[r2SCAN+rVV10] NiAl(110) on Mo2C(101) (ζ-Fe2N structure): interfacial separation = 1.90 Å
[r2SCAN+rVV10 with HSE06 band edges] GaSe(0001) [P6_3/mmc] covered by BaMg2As2(0001): valence-band offset (BaMg2As2 minus GaSe) = 1.44 eV, conduction-band offset (BaMg2As2 minus GaSe) = 1.22 eV
[r2SCAN+rVV10 with HSE06 band edges] MoTeS/WSSe bilayer (remark: this method failed a lab check: barrier for holes): valence-band offset (WSSe minus MoTeS) = 0.950 eV
[r2SCAN+rVV10] NaCl(100) deposited on Te(10-10): work of interfacial separation = 0.179 J/m^2, minimum interfacial distance = 3.36 Å, dipole-induced potential shift at the interface = -0.0775 eV
[r2SCAN+rVV10] Pt(100) deposited on UO3(100): minimum interfacial distance = 1.99 Å, dipole-induced potential shift at the interface = 0.388 eV
[r2SCAN] tetragonal YCo2B2 (space group #139): heat of formation = -0.53 eV atom⁻¹
[r2SCAN+rVV10 with HSE06 band edges] Au(111)/InF3(01-12), coincidence cell 2 (remark: this method failed a lab check: a barrier's change between two metals on one substrate): Schottky barrier to the conduction band = 1.58 eV, Schottky barrier to the valence band = 4.85 eV
[r2SCAN+rVV10] CeO2(111) deposited on Bi2O2Se(101): work of interfacial separation = 0.410 J/m^2, minimum interfacial distance = 2.56 Å, dipole-induced potential shift at the interface = 0.0650 eV
[r2SCAN] hexagonal Nd2PtSi3 (space group #180): exothermicity of the reaction with Mg(s) = 0.05 eV per Mg atom, first-step mass gain due to Mg uptake = 23.5 %
[r2SCAN+rVV10] tetragonal Sc6GaBi (space group #123): net magnetic moment μ = 0.67 μB per atom
[r2SCAN+rVV10] ZrAl2Si (space group I-4m2): DFT (r2SCAN+rVV10) work of adhesion to the aluminum (001) surface = 3.41 J/m^2
[r2SCAN+rVV10 with HSE06 band edges] monolayer phosphorene on Pd(111) (remark: the sheet didn't stay whole; this method failed a lab check: a barrier's change between two contacts, against spectra): Schottky barrier to the conduction band = 0.489 eV, Schottky barrier to the valence band = 1.03 eV